DFT results

r2SCAN run on InCuSrS3 (P21/m, monoclinic) (remark: without LO-TO splitting) finished: highest zone-center phonon = 300 cm⁻¹
r2SCAN+U run on GaNi2O4 (Fd-3m, cubic) (remark: without LO-TO splitting) finished: highest zone-center phonon = 689 cm⁻¹